Simulation summary

Crystal & Case & Theory & Remark & Quadrupole coupling constant C$_Q$(²⁷Al) [MHz] & η$_{EFG}$ & Spin density integrated over the atom's Voronoi cell [electrons] & s-projected spin magnetization within the atom's PAW sphere [electrons] & N$_p$↑ − N$_p$↓ in the atom's PAW sphere [electrons] & Atomic d spin population ρ$_d$ (PAW sphere) [electrons] \\
\hline
AlN & Si-vacancy pair (Si$_{\mathrm{Al}}$–V$_{\mathrm{Al}}$), charge +1, spin 3/2, about C1 symmetry, nucleus: Al with 4 N at 1.86 to 1.92 Å, 4.6 Å from the atom with the most spin & hybrid DFT (HSE06) & the ground state is unsure & -4.75 & 0.62 & -0.003 & -0.003 & -0.006 & 0.004 \\